{"compound": "a-Si3N4 surface bearing 4.3 NH2 groups and 4.3 NH groups per nm²", "system": "reaction N-H* + MoO2(acac)2 → N-MoO2(acac)* + Hacac (MoO2(acac)2 = bis(acetylacetonato)dioxomolybdenum) at a full inhibitor layer of acetylacetone (enol) (bound by Hacac + NH2* → C5H7O2* + NH3; 3.4 per nm²), less one molecule per cell,, 1.16 nm² periodic slab, gas held at 10 Pa", "method": "transition-state theory on optB88-vdW//r²SCAN+rVV10", "remark": "not checked against measurements; its edge-sharing tetrahedra may be unusually reactive; one patch of a glass that a learned potential made; the slab has a lower form; with estimated vibrations", "log10 of the rate constant of the reverse reaction in s⁻¹ at 250 °C": 3.9, "log10 of the fraction of impinging molecules that react at 250 °C": -14.0}